| Formula | Symmetry | Functional | 3d orbital population per Cu atom (occupied states) | Copper 3d band centre (filled states only, valence band top at zero) [eV] | 5s orbital population per In atom (occupied states) | Indium 5s band centre (filled states only, valence band top at zero) [eV] | 5p orbital population per In atom (occupied states) | 3p orbital population per S atom (occupied states) |
|---|---|---|---|---|---|---|---|---|
| SrCuInS3 | P21/m | DFT-r2SCAN | 9.8 | -2.10 | 0.9 | -7.09 | 1.5 | 5.0 |